DFT results

At the r2SCAN+rVV10 level, monoclinic CaPb₃Te₂Br₄ [No. 6] shows a mean distance from Pb to its 6 nearest neighbours of 3.146 Å and a mean distance from Ca to its 6 nearest neighbours of 3.053 Å. According to r2SCAN, monoclinic PbGeO₄ [No. 14] has a mean distance from Pb to its 6 nearest neighbours of 2.211 Å and a mean distance from Ge to its 6 nearest neighbours of 1.924 Å. According to r2SCAN, monoclinic MgPbCdSnTe₄ [No. 10] has a mean distance from Pb to its 6 nearest neighbours of 3.217 Å and a mean distance from Mg to its 6 nearest neighbours of 3.039 Å. According to r2SCAN+rVV10, monoclinic CaPbTeBr₂ [No. 10] has a mean distance from Pb to its 6 nearest neighbours of 3.141 Å and a mean distance from Ca to its 6 nearest neighbours of 3.049 Å. At the PBEsol level, monoclinic Sn₃PbS₃Se [No. 8] shows a mean distance from Pb to its 6 nearest neighbours of 2.957 Å and a mean distance from Sn to its 6 nearest neighbours of 2.904 Å. According to r2SCAN, SnPb3S2Se2 [Cm] has a mean distance from Pb to its 6 nearest neighbours of 3.041 Å and a mean distance from Sn to its 6 nearest neighbours of 2.995 Å.